Relaxed structures from a DFT study of an adlayer of atomic P on Al/Cu-terminated θ-CuAl2(101)

They can include metastable forms and reference structures, such as a clean host or a free molecule. Learned potentials proposed many of the starting structures, and made any amorphous part.

A slab (Al48Cu24P9), relaxed in rev-vdW-DF2 with the first 30 atoms held:
81
Lattice="12.0884 0 0 -3.0221 11.6434 0 0 0 22.5" pbc="T T F"
Al 3.979 2.763 6
Al 10.023 2.763 6
Al 0.957 6.644 6
Al 7.001 6.644 6
Al -2.065 10.525 6
Al 3.979 10.525 6
Cu 0 1.254 6.348
Cu 6.044 1.254 6.348
Cu 3.022 5.135 6.348
Cu 9.066 5.135 6.348
Cu 0 9.016 6.348
Cu 6.044 9.016 6.348
Al 0.957 3.626 6.696
Al 7.001 3.626 6.696
Al 3.979 7.507 6.696
Al 10.023 7.507 6.696
Al 0.957 11.388 6.696
Al 7.001 11.388 6.696
Al 2.065 1.235 7.896
Al 8.11 1.235 7.896
Al -0.957 5.116 7.896
Al 5.088 5.116 7.896
Al 2.065 8.997 7.896
Al 8.11 8.997 7.896
Cu 3.022 3.607 8.244
Cu 9.066 3.607 8.244
Cu 0 7.488 8.244
Cu 6.044 7.488 8.244
Cu 3.022 11.369 8.244
Cu 9.066 11.369 8.244
Al 11.086 2.081 8.519
Al 5.092 2.083 8.568
Al 2.049 5.956 8.582
Al 8.079 5.974 8.611
Al -0.967 9.852 8.6
Al 5.07 9.876 8.586
Al 0.896 3.588 9.698
Al 3.947 7.496 9.747
Al 7.021 3.541 9.843
Al 9.983 7.49 9.758
Al 0.925 11.352 9.808
Al 6.962 11.383 9.789
Cu 2.903 2.053 10.102
Cu -0.052 5.908 10.149
Cu 5.984 5.901 10.141
Cu 9.158 2.099 10.234
Cu 3.035 9.885 10.2
Cu 9.028 9.92 10.165
Al 6.928 8.453 10.348
Al 7.003 0.619 10.42
Al 0.723 0.8 10.399
Al 3.973 4.418 10.387
Al 1.003 8.294 10.372
Al 9.953 4.458 10.484
Al 4.888 1.989 11.478
Al -1.024 9.868 11.694
Al 1.897 6.002 11.769
Al 7.732 6.009 11.866
Cu 8.919 0.481 12.008
Cu -0.023 4.348 12.027
Cu 9.044 8.348 11.995
Cu 2.929 0.525 12.131
Cu 5.903 4.245 12.073
Cu 2.929 8.271 12.068
Al 2.09 2.968 12.286
Al -1.134 6.792 12.29
Al 4.877 6.766 12.283
Al 4.817 9.821 12.253
Al 1.916 10.566 12.4
Al 8.016 10.664 12.495
Al 10.156 2.622 12.614
P 0.684 0.669 12.827
P 6.828 8.22 12.798
P 3.636 4.699 12.878
P 0.613 8.44 12.867
P 9.528 4.952 12.958
Al 6.792 2.127 13.147
P 4.78 0.84 13.72
P 0.225 2.693 13.764
P 6.116 10.943 14.021
P 8.773 1.517 14.258

A slab (Al48Cu24P9), relaxed in rev-vdW-DF2 with the first 30 atoms held:
81
Lattice="12.0884 0 0 -3.0221 11.6434 0 0 0 22.5" pbc="T T F"
Al 3.979 2.763 6
Al 10.023 2.763 6
Al 0.957 6.644 6
Al 7.001 6.644 6
Al -2.065 10.525 6
Al 3.979 10.525 6
Cu 0 1.254 6.348
Cu 6.044 1.254 6.348
Cu 3.022 5.135 6.348
Cu 9.066 5.135 6.348
Cu 0 9.016 6.348
Cu 6.044 9.016 6.348
Al 0.957 3.626 6.696
Al 7.001 3.626 6.696
Al 3.979 7.507 6.696
Al 10.023 7.507 6.696
Al 0.957 11.388 6.696
Al 7.001 11.388 6.696
Al 2.065 1.235 7.896
Al 8.11 1.235 7.896
Al -0.957 5.116 7.896
Al 5.088 5.116 7.896
Al 2.065 8.997 7.896
Al 8.11 8.997 7.896
Cu 3.022 3.607 8.244
Cu 9.066 3.607 8.244
Cu 0 7.488 8.244
Cu 6.044 7.488 8.244
Cu 3.022 11.369 8.244
Cu 9.066 11.369 8.244
Al 5.056 2.05 8.63
Al 11.118 2.096 8.585
Al 2.06 5.974 8.578
Al 8.122 5.988 8.591
Al -0.942 9.847 8.62
Al 5.054 9.882 8.581
Al 7.008 3.534 9.706
Al 7.019 11.349 9.75
Al 0.984 3.593 9.841
Al 10.05 7.423 9.779
Al 3.966 7.493 9.757
Al 0.944 11.356 9.79
Cu 9.003 2.004 10.114
Cu 6.046 5.885 10.07
Cu 9.069 9.801 10.115
Cu 2.956 2.04 10.156
Cu 0.035 5.946 10.188
Cu 3.001 9.881 10.201
Al 4.029 4.374 10.339
Al 6.854 8.542 10.35
Al 0.834 0.637 10.426
Al 10.182 4.245 10.396
Al 6.966 0.509 10.517
Al 1.012 8.295 10.463
Al 7.928 6.043 11.653
Al -0.988 9.701 11.67
Al 4.955 1.853 11.849
Cu 6.014 4.212 11.944
Al 2.062 6.084 11.886
Cu 9.084 0.457 11.957
Cu 3.09 8.269 12.008
Cu 9.156 8.262 12.037
Cu 2.857 0.483 12.148
Cu 0.027 4.397 12.063
Al 4.981 6.738 12.221
Al 7.9 2.738 12.34
Al 1.553 10.437 12.394
Al 8.123 10.528 12.408
Al 2.172 2.86 12.527
Al -1.18 6.702 12.548
P 9.529 4.598 12.706
P 6.914 8.101 12.724
Al 4.419 10.309 12.653
P 0.601 0.644 12.839
P 3.897 4.611 12.791
Al 11.092 2.392 13.308
P 0.729 5.965 13.896
P 2.792 9.405 14.044
P 6.341 10.949 13.985
P 9.066 1.532 14.136
P 0.712 3.78 14.238

A slab (Al48Cu24P9), relaxed in rev-vdW-DF2 with the first 30 atoms held:
81
Lattice="12.0884 0 0 -3.0221 11.6434 0 0 0 22.5" pbc="T T F"
Al 3.979 2.763 6
Al 10.023 2.763 6
Al 0.957 6.644 6
Al 7.001 6.644 6
Al -2.065 10.525 6
Al 3.979 10.525 6
Cu 0 1.254 6.348
Cu 6.044 1.254 6.348
Cu 3.022 5.135 6.348
Cu 9.066 5.135 6.348
Cu 0 9.016 6.348
Cu 6.044 9.016 6.348
Al 0.957 3.626 6.696
Al 7.001 3.626 6.696
Al 3.979 7.507 6.696
Al 10.023 7.507 6.696
Al 0.957 11.388 6.696
Al 7.001 11.388 6.696
Al 2.065 1.235 7.896
Al 8.11 1.235 7.896
Al -0.957 5.116 7.896
Al 5.088 5.116 7.896
Al 2.065 8.997 7.896
Al 8.11 8.997 7.896
Cu 3.022 3.607 8.244
Cu 9.066 3.607 8.244
Cu 0 7.488 8.244
Cu 6.044 7.488 8.244
Cu 3.022 11.369 8.244
Cu 9.066 11.369 8.244
Al 5.03 2.069 8.57
Al 11.08 2.08 8.56
Al 2.058 5.968 8.608
Al 8.052 5.951 8.596
Al -1 9.833 8.579
Al 5.063 9.837 8.565
Al 9.995 7.465 9.719
Al 0.894 11.362 9.731
Al 6.93 11.378 9.727
Al 0.885 3.575 9.779
Al 6.94 3.579 9.767
Al 3.977 7.486 9.815
Cu 2.939 2.08 10.16
Cu 8.982 2.09 10.159
Cu -0.049 5.912 10.169
Cu 5.974 5.925 10.225
Cu 3.012 9.89 10.168
Cu 9.008 9.904 10.167
Al 6.903 0.64 10.414
Al 0.863 0.65 10.398
Al 1.101 8.258 10.355
Al 7.071 8.296 10.368
Al 3.873 4.451 10.51
Al 9.884 4.52 10.459
Al -0.928 9.803 11.623
Al 5.051 9.844 11.701
Al 10.884 1.989 11.831
Al 4.839 2 11.861
Cu 5.974 4.251 12.048
Al 1.602 6.161 12.018
Cu 9.175 8.356 11.968
Cu 2.862 0.482 12.071
Cu 8.903 0.494 12.064
Cu -0.214 4.308 12.071
Al 7.673 6.218 12.068
Cu 3.056 8.395 12.1
Al -1.134 6.771 12.337
Al 1.846 10.723 12.33
Al 7.867 10.69 12.328
Al 2.046 2.907 12.366
Al 8.167 2.905 12.446
Al 4.794 6.511 12.397
P 9.421 4.882 12.919
P 0.795 8.435 12.915
P 6.827 8.502 12.917
P 0.654 0.581 12.968
P 6.719 0.616 12.992
P 3.22 4.845 13.034
P 0.136 2.642 13.798
P 6.196 2.668 13.826
P 4.746 8.405 13.854

A slab (Al48Cu24P9), relaxed in rev-vdW-DF2 with the first 30 atoms held:
81
Lattice="12.0884 0 0 -3.0221 11.6434 0 0 0 22.5" pbc="T T F"
Al 3.979 2.763 6
Al 10.023 2.763 6
Al 0.957 6.644 6
Al 7.001 6.644 6
Al -2.065 10.525 6
Al 3.979 10.525 6
Cu 0 1.254 6.348
Cu 6.044 1.254 6.348
Cu 3.022 5.135 6.348
Cu 9.066 5.135 6.348
Cu 0 9.016 6.348
Cu 6.044 9.016 6.348
Al 0.957 3.626 6.696
Al 7.001 3.626 6.696
Al 3.979 7.507 6.696
Al 10.023 7.507 6.696
Al 0.957 11.388 6.696
Al 7.001 11.388 6.696
Al 2.065 1.235 7.896
Al 8.11 1.235 7.896
Al -0.957 5.116 7.896
Al 5.088 5.116 7.896
Al 2.065 8.997 7.896
Al 8.11 8.997 7.896
Cu 3.022 3.607 8.244
Cu 9.066 3.607 8.244
Cu 0 7.488 8.244
Cu 6.044 7.488 8.244
Cu 3.022 11.369 8.244
Cu 9.066 11.369 8.244
Al 11.12 2.079 8.54
Al 5.079 2.105 8.611
Al 2.082 5.97 8.596
Al 8.103 5.974 8.579
Al -0.947 9.85 8.605
Al 5.065 9.873 8.58
Al 0.906 3.602 9.729
Al 3.99 7.521 9.74
Al 9.993 7.472 9.746
Al 7.05 3.533 9.83
Al 6.97 11.317 9.774
Al 0.96 11.355 9.821
Cu 2.914 2.08 10.132
Cu -0.023 5.936 10.12
Cu 6.038 5.878 10.117
Cu 9.134 2.001 10.182
Cu 9.021 9.846 10.15
Cu 3.036 9.853 10.208
Al 6.924 0.62 10.41
Al 0.842 0.676 10.449
Al 10.108 4.306 10.424
Al 3.945 4.457 10.436
Al 1.037 8.222 10.394
Al 6.959 8.299 10.384
Al 4.828 2.134 11.606
Al -1.014 9.863 11.667
Al 1.98 5.868 11.788
Al 7.979 5.89 11.798
Cu 8.83 0.313 11.955
Cu 9.029 8.318 12.029
Cu 2.982 0.488 12.117
Cu 6.049 4.245 12.06
Cu -0.09 4.432 12.086
Cu 2.915 8.205 12.102
Al 1.951 2.829 12.334
Al 4.598 6.462 12.266
Al -1.139 6.792 12.277
Al 10.423 2.317 12.416
Al 1.996 10.524 12.412
Al 4.848 9.604 12.498
Al 8.131 10.666 12.501
P 0.348 1.006 12.787
P 0.591 8.449 12.842
P 9.792 4.724 12.92
P 6.877 8.088 12.874
Al 6.918 1.974 13.006
P 4.839 0.803 13.719
P 1.589 4.603 13.741
P 6.399 6.026 13.746
P 6.231 10.928 14.028
P 8.941 1.5 14.152

A slab (Al48Cu24P12), relaxed in rev-vdW-DF2 with the first 30 atoms held:
84
Lattice="12.0884 0 0 -3.0221 11.6434 0 0 0 22.5" pbc="T T F"
Al 3.979 2.763 6
Al 10.023 2.763 6
Al 0.957 6.644 6
Al 7.001 6.644 6
Al -2.065 10.525 6
Al 3.979 10.525 6
Cu 0 1.254 6.348
Cu 6.044 1.254 6.348
Cu 3.022 5.135 6.348
Cu 9.066 5.135 6.348
Cu 0 9.016 6.348
Cu 6.044 9.016 6.348
Al 0.957 3.626 6.696
Al 7.001 3.626 6.696
Al 3.979 7.507 6.696
Al 10.023 7.507 6.696
Al 0.957 11.388 6.696
Al 7.001 11.388 6.696
Al 2.065 1.235 7.896
Al 8.11 1.235 7.896
Al -0.957 5.116 7.896
Al 5.088 5.116 7.896
Al 2.065 8.997 7.896
Al 8.11 8.997 7.896
Cu 3.022 3.607 8.244
Cu 9.066 3.607 8.244
Cu 0 7.488 8.244
Cu 6.044 7.488 8.244
Cu 3.022 11.369 8.244
Cu 9.066 11.369 8.244
Al 5.098 2.082 8.557
Al 11.113 2.102 8.578
Al 2.018 5.974 8.565
Al 8.154 5.996 8.598
Al -0.994 9.836 8.618
Al 5.083 9.889 8.568
Al 3.942 7.49 9.677
Al 0.935 11.339 9.738
Al 7.056 3.496 9.836
Al 0.957 3.584 9.768
Al 7.027 11.378 9.849
Al 10.016 7.468 9.914
Cu 6.046 5.905 10.04
Cu 2.973 2.038 10.129
Cu 2.95 9.846 10.09
Cu -0.04 5.982 10.203
Cu 9.049 9.849 10.19
Al 0.846 0.671 10.313
Cu 9.145 2.042 10.29
Al 3.945 4.503 10.338
Al 7.187 0.396 10.388
Al 6.805 8.582 10.405
Al 10.005 4.394 10.515
Al 0.855 8.37 10.473
Al 5.014 2.074 11.44
Al 7.806 6.035 11.719
Cu 0.049 4.385 11.936
Cu 3.02 8.286 11.855
Al -0.995 9.756 11.927
Cu 2.998 0.463 12.036
Cu 5.946 4.301 11.951
Al 1.968 6.154 11.964
Cu 8.819 8.224 12.015
Cu 9.049 0.449 12.162
Al 4.862 6.699 12.175
Al 10.898 2.323 12.449
Al 2.131 2.831 12.487
Al 1.732 10.396 12.501
P 0.721 0.592 12.664
P 6.39 0.589 12.662
P 3.758 4.641 12.8
P 6.5 8.279 12.768
P 9.36 4.669 12.955
Al -1.453 6.7 13.019
Al 7.668 2.572 13.088
Al 4.723 9.934 13.247
Al 8.442 10.33 13.217
P 7.275 4.762 13.875
P 0.614 5.793 13.884
P 0.467 3.591 14.046
P -1.874 8.852 13.958
P 2.774 8.91 14.041
P 9.536 1.687 14.314
P 6.496 11.14 14.299

A slab (Al48Cu24P12), relaxed in rev-vdW-DF2 with the first 30 atoms held:
84
Lattice="12.0884 0 0 -3.0221 11.6434 0 0 0 22.5" pbc="T T F"
Al 3.979 2.763 6
Al 10.023 2.763 6
Al 0.957 6.644 6
Al 7.001 6.644 6
Al -2.065 10.525 6
Al 3.979 10.525 6
Cu 0 1.254 6.348
Cu 6.044 1.254 6.348
Cu 3.022 5.135 6.348
Cu 9.066 5.135 6.348
Cu 0 9.016 6.348
Cu 6.044 9.016 6.348
Al 0.957 3.626 6.696
Al 7.001 3.626 6.696
Al 3.979 7.507 6.696
Al 10.023 7.507 6.696
Al 0.957 11.388 6.696
Al 7.001 11.388 6.696
Al 2.065 1.235 7.896
Al 8.11 1.235 7.896
Al -0.957 5.116 7.896
Al 5.088 5.116 7.896
Al 2.065 8.997 7.896
Al 8.11 8.997 7.896
Cu 3.022 3.607 8.244
Cu 9.066 3.607 8.244
Cu 0 7.488 8.244
Cu 6.044 7.488 8.244
Cu 3.022 11.369 8.244
Cu 9.066 11.369 8.244
Al 5.11 2.061 8.619
Al 11.126 2.12 8.593
Al 2.05 5.975 8.572
Al 8.102 5.99 8.603
Al -0.915 9.867 8.595
Al 5.04 9.895 8.564
Al 6.992 3.557 9.802
Al 3.938 7.447 9.793
Al 10.059 7.466 9.848
Al 6.996 11.413 9.761
Al 0.965 3.564 9.882
Al 0.987 11.314 9.871
Cu 3.026 2.013 10.117
Cu 0.016 5.903 10.143
Cu 5.967 5.897 10.108
Cu 9.096 9.871 10.104
Cu 9.047 2.067 10.213
Cu 3.043 9.86 10.215
Al 0.876 0.687 10.347
Al 4.034 4.358 10.304
Al 6.832 8.704 10.308
Al 10.036 4.395 10.455
Al 0.945 8.309 10.454
Al 6.904 0.531 10.565
Al 7.868 6.18 11.528
Al -0.964 9.645 11.774
Al 4.939 1.994 11.931
Al 1.901 6.028 11.898
Cu 9.006 8.29 11.942
Cu 2.795 0.38 11.992
Cu 8.992 0.455 12.009
Cu 2.953 8.185 11.964
Cu 5.959 4.332 12.075
Cu -0.17 4.485 12.097
Al 7.73 2.7 12.447
Al 4.94 6.78 12.413
Al 10.856 2.33 12.547
P 6.699 8.37 12.644
Al 4.699 10.018 12.556
P 0.491 0.655 12.684
P 3.478 4.254 12.653
Al 1.735 10.681 12.668
P 9.229 4.735 12.772
Al -1.518 6.69 13.255
Al 8.396 10.302 13.305
Al 2.163 2.391 13.481
P 4.096 1.059 13.955
P 4.928 5.124 14.043
P 0.617 5.804 13.972
P -1.8 8.938 13.951
P 2.983 9.267 13.991
P 9.149 1.663 14.116
P 6.283 11.091 14.11
P 0.251 3.643 14.255

A slab (Al48Cu24P12), relaxed in rev-vdW-DF2 with the first 30 atoms held:
84
Lattice="12.0884 0 0 -3.0221 11.6434 0 0 0 22.5" pbc="T T F"
Al 3.979 2.763 6
Al 10.023 2.763 6
Al 0.957 6.644 6
Al 7.001 6.644 6
Al -2.065 10.525 6
Al 3.979 10.525 6
Cu 0 1.254 6.348
Cu 6.044 1.254 6.348
Cu 3.022 5.135 6.348
Cu 9.066 5.135 6.348
Cu 0 9.016 6.348
Cu 6.044 9.016 6.348
Al 0.957 3.626 6.696
Al 7.001 3.626 6.696
Al 3.979 7.507 6.696
Al 10.023 7.507 6.696
Al 0.957 11.388 6.696
Al 7.001 11.388 6.696
Al 2.065 1.235 7.896
Al 8.11 1.235 7.896
Al -0.957 5.116 7.896
Al 5.088 5.116 7.896
Al 2.065 8.997 7.896
Al 8.11 8.997 7.896
Cu 3.022 3.607 8.244
Cu 9.066 3.607 8.244
Cu 0 7.488 8.244
Cu 6.044 7.488 8.244
Cu 3.022 11.369 8.244
Cu 9.066 11.369 8.244
Al 5.027 9.875 8.541
Al 5.102 2.06 8.608
Al 11.146 2.138 8.579
Al 2.027 5.956 8.587
Al 8.11 5.992 8.576
Al -0.91 9.882 8.592
Al 7.003 11.413 9.703
Al 7.007 3.539 9.763
Al 3.929 7.426 9.786
Al 0.97 3.585 9.865
Al 10.071 7.481 9.854
Al 0.985 11.305 9.919
Cu 3.058 2.018 10.128
Cu 5.958 5.875 10.078
Cu 9.102 9.884 10.107
Cu 9.082 2.043 10.201
Cu 0 5.899 10.18
Cu 3.048 9.84 10.192
Al 0.881 0.712 10.343
Al 6.794 8.768 10.309
Al 4.05 4.336 10.355
Al 0.964 8.288 10.447
Al 10.005 4.395 10.495
Al 6.889 0.499 10.574
Al 7.9 6.277 11.395
Al -0.94 9.644 11.782
Cu 9 8.328 11.948
Cu 2.765 0.408 12.023
Cu 9.046 0.366 11.961
Al 4.957 2.098 11.95
Cu 2.972 8.197 11.961
Cu 6.2 4.366 12.072
Cu -0.25 4.513 12.156
Al 1.616 6.252 12.228
Al 7.686 2.488 12.393
Al 4.942 6.702 12.353
Al 10.771 2.34 12.53
P 3.125 4.425 12.532
Al 4.687 9.981 12.536
P 6.67 8.332 12.626
P 0.46 0.717 12.671
Al 1.747 10.843 12.73
P 8.931 4.693 12.753
Al 8.405 10.345 13.287
Al 10.255 6.64 13.391
Al 2.055 2.497 13.475
P 4.82 4.945 13.871
P 4.027 1.209 13.957
P -1.835 8.959 13.958
P 2.923 9.308 13.973
P 9.093 1.599 14.113
P 6.272 11.034 14.088
P 0.254 5.807 14.178
P 0.069 3.61 14.302

A slab (Al48Cu24P12), relaxed in rev-vdW-DF2 with the first 30 atoms held:
84
Lattice="12.0884 0 0 -3.0221 11.6434 0 0 0 22.5" pbc="T T F"
Al 3.979 2.763 6
Al 10.023 2.763 6
Al 0.957 6.644 6
Al 7.001 6.644 6
Al -2.065 10.525 6
Al 3.979 10.525 6
Cu 0 1.254 6.348
Cu 6.044 1.254 6.348
Cu 3.022 5.135 6.348
Cu 9.066 5.135 6.348
Cu 0 9.016 6.348
Cu 6.044 9.016 6.348
Al 0.957 3.626 6.696
Al 7.001 3.626 6.696
Al 3.979 7.507 6.696
Al 10.023 7.507 6.696
Al 0.957 11.388 6.696
Al 7.001 11.388 6.696
Al 2.065 1.235 7.896
Al 8.11 1.235 7.896
Al -0.957 5.116 7.896
Al 5.088 5.116 7.896
Al 2.065 8.997 7.896
Al 8.11 8.997 7.896
Cu 3.022 3.607 8.244
Cu 9.066 3.607 8.244
Cu 0 7.488 8.244
Cu 6.044 7.488 8.244
Cu 3.022 11.369 8.244
Cu 9.066 11.369 8.244
Al 5.003 9.871 8.534
Al 5.091 2.086 8.576
Al 11.145 2.119 8.551
Al 2.014 5.953 8.607
Al 8.069 5.979 8.561
Al -0.943 9.87 8.563
Al 7.001 3.573 9.695
Al 10.058 7.428 9.742
Al 7.006 11.348 9.67
Al 1.002 3.572 9.798
Al 3.942 7.471 9.762
Al 0.951 11.354 9.791
Cu 3.089 2.047 10.123
Cu 9.095 1.995 10.109
Cu 5.918 5.944 10.12
Cu 9.047 9.812 10.078
Cu -0.074 5.843 10.203
Al 6.7 8.696 10.304
Cu 2.983 9.898 10.287
Al 0.816 0.775 10.354
Al 3.995 4.413 10.414
Al 6.902 0.587 10.465
Al 10.119 4.183 10.615
Al 1.132 8.039 10.55
Al 8.003 6.287 11.31
Al -0.933 9.679 11.418
Cu 9.075 0.362 11.87
Al 5.026 2.164 11.867
Cu 2.692 0.431 11.961
Cu 6.321 4.398 11.999
Cu 3.144 8.236 12.001
Cu 9.282 8.293 12.005
Cu 0.139 4.381 12.125
Al 7.752 2.457 12.283
Al 8.11 10.495 12.371
Al -1.464 6.378 12.521
Al 1.38 10.473 12.467
P 3.08 4.541 12.587
Al 5.149 6.757 12.644
P 7.047 8.192 12.594
Al 4.369 10.318 12.634
P 0.458 0.715 12.731
P 8.827 4.639 12.735
Al 10.769 2.366 12.783
Al 1.769 6.464 13.01
Al 2.137 2.518 13.446
P 4.079 1.131 13.763
P 4.947 4.692 13.814
P 6.305 10.918 13.924
P 8.956 1.483 14.105
P 3.451 7.693 14.226
P 0.124 3.567 14.332
P -0.05 5.785 14.346
P 2.715 9.819 14.271

A slab (Al48Cu24P15), relaxed in rev-vdW-DF2 with the first 30 atoms held:
87
Lattice="12.0884 0 0 -3.0221 11.6434 0 0 0 22.5" pbc="T T F"
Al 3.979 2.763 6
Al 10.023 2.763 6
Al 0.957 6.644 6
Al 7.001 6.644 6
Al -2.065 10.525 6
Al 3.979 10.525 6
Cu 0 1.254 6.348
Cu 6.044 1.254 6.348
Cu 3.022 5.135 6.348
Cu 9.066 5.135 6.348
Cu 0 9.016 6.348
Cu 6.044 9.016 6.348
Al 0.957 3.626 6.696
Al 7.001 3.626 6.696
Al 3.979 7.507 6.696
Al 10.023 7.507 6.696
Al 0.957 11.388 6.696
Al 7.001 11.388 6.696
Al 2.065 1.235 7.896
Al 8.11 1.235 7.896
Al -0.957 5.116 7.896
Al 5.088 5.116 7.896
Al 2.065 8.997 7.896
Al 8.11 8.997 7.896
Cu 3.022 3.607 8.244
Cu 9.066 3.607 8.244
Cu 0 7.488 8.244
Cu 6.044 7.488 8.244
Cu 3.022 11.369 8.244
Cu 9.066 11.369 8.244
Al 5.047 9.837 8.494
Al -0.9 9.9 8.549
Al 5.053 2.062 8.571
Al 11.132 2.167 8.563
Al 2.01 5.947 8.589
Al 8.058 5.956 8.569
Al 7.029 11.402 9.646
Al 6.968 3.506 9.746
Al 0.953 3.62 9.827
Al 3.927 7.386 9.793
Al 10.033 7.452 9.844
Cu 5.891 5.872 10.116
Cu 9.026 9.882 10.132
Al 1.157 11.451 10.137
Cu 3.08 2.064 10.161
Cu 9.108 2.094 10.236
Cu 3.128 9.745 10.172
Al 7.354 0.307 10.268
Al 0.821 0.823 10.344
Cu -0.018 5.931 10.256
Al 6.771 8.707 10.315
Al 3.922 4.413 10.435
Al 1.112 8.204 10.384
Al 10.067 4.401 10.621
Al 7.935 6.264 11.323
Al -0.936 9.96 11.28
Cu 9.36 0.379 11.947
Cu 3.002 8.226 12.022
Cu 8.984 8.331 11.993
P 5.868 0.26 12.115
Cu 2.63 0.614 12.144
Cu 6.221 4.322 12.072
Al 7.41 2.196 12.326
Cu -0.003 4.57 12.278
Al 4.549 2.41 12.393
P 2.714 4.483 12.533
Al 4.875 6.558 12.512
Al 4.731 10.016 12.493
P 0.225 0.94 12.624
P 6.575 8.231 12.61
Al 10.484 2.615 12.704
P 8.572 4.598 12.817
Al 1.111 6.768 12.777
Al 8.394 10.455 13.047
P -0.256 8.894 13.271
Al 9.803 6.521 13.557
Al 1.681 2.57 13.696
Al 1.22 10.737 13.666
P 4.596 4.535 13.818
P 6.279 11.014 14.035
P 8.853 1.552 14.114
P 3.076 7.267 14.134
P 3.168 9.443 14.214
P 3.589 1.292 14.305
P -2.272 8.842 14.251
P -0.301 3.618 14.486
P -0.254 5.795 14.495

A slab (Al48Cu24P15), relaxed in rev-vdW-DF2 with the first 30 atoms held:
87
Lattice="12.0884 0 0 -3.0221 11.6434 0 0 0 22.5" pbc="T T F"
Al 3.979 2.763 6
Al 10.023 2.763 6
Al 0.957 6.644 6
Al 7.001 6.644 6
Al -2.065 10.525 6
Al 3.979 10.525 6
Cu 0 1.254 6.348
Cu 6.044 1.254 6.348
Cu 3.022 5.135 6.348
Cu 9.066 5.135 6.348
Cu 0 9.016 6.348
Cu 6.044 9.016 6.348
Al 0.957 3.626 6.696
Al 7.001 3.626 6.696
Al 3.979 7.507 6.696
Al 10.023 7.507 6.696
Al 0.957 11.388 6.696
Al 7.001 11.388 6.696
Al 2.065 1.235 7.896
Al 8.11 1.235 7.896
Al -0.957 5.116 7.896
Al 5.088 5.116 7.896
Al 2.065 8.997 7.896
Al 8.11 8.997 7.896
Cu 3.022 3.607 8.244
Cu 9.066 3.607 8.244
Cu 0 7.488 8.244
Cu 6.044 7.488 8.244
Cu 3.022 11.369 8.244
Cu 9.066 11.369 8.244
Al 11.138 2.15 8.541
Al 5.006 9.849 8.525
Al -0.961 9.882 8.525
Al 5.129 2.113 8.561
Al 2.026 5.944 8.586
Al 8.084 5.973 8.567
Al 3.953 7.453 9.739
Al 6.984 11.409 9.689
Al 7.041 3.498 9.811
Al 0.966 3.623 9.78
Al 10.043 7.451 9.832
Al 0.951 11.358 9.811
Cu 3.122 2.064 10.098
Cu 5.922 5.833 10.094
Cu 9.184 2.077 10.248
Cu 2.941 9.813 10.167
Cu 8.987 9.915 10.153
Al 7.163 0.47 10.305
Al 0.874 0.86 10.29
Cu -0.01 5.882 10.252
Al 3.898 4.484 10.357
Al 6.717 8.751 10.353
Al 1.093 8.109 10.46
Al 10.02 4.419 10.595
Al 7.921 6.306 11.311
Al -0.96 9.999 11.256
Al 4.942 2.215 11.824
Cu 9.166 0.357 12.005
Cu 3.135 8.292 11.984
Cu 9.066 8.332 11.983
Cu 3.045 0.582 12.097
Cu 6.214 4.368 12.104
Al 10.956 2.327 12.262
P 2.721 4.456 12.4
Cu -0.287 4.627 12.35
Al 5.034 6.587 12.363
P 6.533 0.541 12.584
P 0.741 0.792 12.649
Al 7.905 2.532 12.557
Al 1.766 10.428 12.631
Al 1.376 6.53 12.679
P 6.755 8.213 12.683
P 8.726 4.771 12.829
Al 5.095 9.948 12.937
P 0.002 8.767 13.014
Al 8.576 10.473 12.967
Al 10.13 6.597 13.499
Al 1.81 2.67 13.702
P 4.547 3.954 13.705
P 3.325 7.098 14.014
P 9.571 1.728 14.147
P 3.953 1.758 14.145
P -1.961 8.906 14.131
P 3.284 9.298 14.214
P 6.699 11.186 14.184
P -0.21 3.625 14.512
P 0.006 5.79 14.512

A slab (Al48Cu24P15), relaxed in rev-vdW-DF2 with the first 30 atoms held:
87
Lattice="12.0884 0 0 -3.0221 11.6434 0 0 0 22.5" pbc="T T F"
Al 3.979 2.763 6
Al 10.023 2.763 6
Al 0.957 6.644 6
Al 7.001 6.644 6
Al -2.065 10.525 6
Al 3.979 10.525 6
Cu 0 1.254 6.348
Cu 6.044 1.254 6.348
Cu 3.022 5.135 6.348
Cu 9.066 5.135 6.348
Cu 0 9.016 6.348
Cu 6.044 9.016 6.348
Al 0.957 3.626 6.696
Al 7.001 3.626 6.696
Al 3.979 7.507 6.696
Al 10.023 7.507 6.696
Al 0.957 11.388 6.696
Al 7.001 11.388 6.696
Al 2.065 1.235 7.896
Al 8.11 1.235 7.896
Al -0.957 5.116 7.896
Al 5.088 5.116 7.896
Al 2.065 8.997 7.896
Al 8.11 8.997 7.896
Cu 3.022 3.607 8.244
Cu 9.066 3.607 8.244
Cu 0 7.488 8.244
Cu 6.044 7.488 8.244
Cu 3.022 11.369 8.244
Cu 9.066 11.369 8.244
Al 11.062 2.17 8.484
Al 5.063 9.816 8.532
Al 5.083 2.1 8.574
Al 8.063 5.949 8.579
Al 2.067 5.997 8.569
Al -0.972 9.864 8.588
Al 0.989 3.688 9.742
Al 7.063 11.345 9.724
Al 6.994 3.504 9.803
Al 3.981 7.394 9.792
Al 1.016 11.393 9.821
Al 10.054 7.389 9.862
Cu 2.969 2.016 10.081
Cu 9.027 9.787 10.127
Al 0.591 1.056 10.243
Cu 5.99 5.873 10.194
Cu 3.07 9.8 10.236
Al 7.453 0.177 10.308
Cu 9.098 2.114 10.312
Cu 0.081 5.987 10.293
Al 6.898 8.461 10.345
Al 4.19 4.204 10.443
Al 10.353 4.283 10.423
Al 1.107 8.248 10.364
Al 8.191 5.951 11.395
Al -1.024 10.16 11.376
P 5.498 0.059 11.899
Cu 9.354 0.421 12.017
Cu 3.021 8.181 11.984
Cu 8.968 8.207 12.001
Cu 3.228 0.68 12.162
Cu 6.304 4.276 12.217
Cu 0.281 4.45 12.207
Al 7.196 1.954 12.271
P 0.838 0.52 12.462
P 2.874 4.204 12.474
Al 4.903 6.543 12.495
Al 4.864 9.934 12.556
Al 0.985 6.856 12.724
P 6.597 8.2 12.674
Al 9.986 3.01 12.828
Al 8.383 10.397 12.941
P -0.231 8.953 13.247
Al 4.833 2.492 13.272
P 8.322 4.681 13.428
Al 1.778 2.358 13.652
Al 9.818 6.464 13.691
Al 1.351 10.65 13.877
P 4.516 4.716 13.994
P 8.681 1.489 14.14
P 3.014 7.275 14.056
P 6.384 11.027 14.095
P -2.241 8.809 14.217
P -0.271 3.41 14.308
P 3.322 9.421 14.349
P -0.18 5.613 14.429
P 3.584 1.133 14.689
